DFT (r2SCAN) predicts that the AlP(110)/YGa interface has an interface energy of -0.20 J/m².